Computed values

PbO, sheet / PBEsol / computed band gap: 2.65 eV
Zr$_{2}$PbBaO$_{6}$ [Pmm2, #25], +3% biaxial strain in the (100) plane / HSE06 / computed band gap: 4.85 eV
Cd2SeTe [P-4m2] / PBE / volume: 32.9 A^3/atom
Al2Te3 [R3] / BLYP (remark: doubtful) / hole conductivity effective mass (directional harmonic mean): 0.500 m_0
Tl2BiSbTe4 [C2/m] / PBE0 / computed lowest direct bandgap: 0.870 eV
Pb2HfSnO6 [Pmm2], +2.4% biaxial strain in the (001) plane / HSE06@PBE / computed lowest direct bandgap: 3.552 eV
trivanadium silicide [Fm-3m, #225] / PBE / density of states within about 0.2 eV of the Fermi energy: 1.269 states/eV per atom / average v$_{F}$: 2.007 10⁵ m/s
ZnCdCl$_{4}$ [C2/m, #12], +1.2% biaxial strain in the (100) plane / PBE+D3(BJ) / volume: 23.4 A^3/atom